r2SCAN gives AlRu in Pm3̄m, cubic (in shear on (110) along [1-11], other stresses relaxed) (remark: this method missed its lab check; in r2SCAN an instability sets in before the peak) a theoretical shear strength at the first true-stress peak of 19.1 GPa and a theoretical strength as a fraction of the shear modulus (τ_th/μ) of 0.186.

PBEsol predicts that ZrB2 in P6/mmm (AlB2-type structure, in shear on (10-11) along [-12-10], other stresses relaxed) (remark: the same calculation in r2SCAN missed its lab check) has a theoretical shear strength at the first true-stress peak of 47.4 GPa.

RPBE gives AlRh in Pm3̄m, cubic (in shear on (112) along [-1-11], other stresses relaxed) (remark: the same calculation in r2SCAN missed its lab check) a theoretical shear strength at the first true-stress peak of 11.9 GPa.

r2SCAN predicts that Ir in Fm3̄m, cubic (in shear on (001) along [100], other stresses relaxed) (remark: this method missed its lab check; in r2SCAN an instability sets in before the peak) has a theoretical shear strength at the first true-stress peak of 26.8 GPa and a theoretical strength as a fraction of the shear modulus (τ_th/μ) of 0.097.

PBEsol predicts that an ordered alloy with B substituting for 1 of 8 Si atoms in Si in Fd3̄m, cubic (neutral Si7B cell of symmetry P-43m, in shear on (111) along [11-2], other stresses relaxed) (remark: not checked against measurements; earlier instabilities weren't tested) has a theoretical shear strength at the first true-stress peak of 7.22 GPa, an engineering shear strain at peak shear stress of 30.3 % and a solute-induced relative change in the ideal shear strength (ISS) of the host of 7.8 %.

r2SCAN gives GaN in P63mc (wurtzite structure, under a constant hydrostatic pressure of 4 GPa, in shear on (0001) along [1-100], other stresses relaxed, stress and strain counted from the hydrostatic state) (remark: not checked against measurements) a theoretical shear strength at the first true-stress peak of 21.1 GPa and an engineering shear strain at peak shear stress of 33 %.

RPBE predicts that an ordered alloy with Sb on 1 of 4 As sites in GaAs in F-43m (neutral Ga4As3Sb cell of symmetry P-43m, in shear on (111) along [11-2], other stresses relaxed) (remark: not checked against measurements; earlier instabilities weren't tested) has a theoretical shear strength at the first true-stress peak of 4.55 GPa, an engineering shear strain at peak shear stress of 28 % and a solute-induced relative change in the ideal shear strength (ISS) of the host of -14.2 %.

r2SCAN gives Rh in Fm3̄m, cubic (in shear on (001) along [100], other stresses relaxed) (remark: this method missed its lab check) a theoretical shear strength at the first true-stress peak of 18.4 GPa and a theoretical strength as a fraction of the shear modulus (τ_th/μ) of 0.093.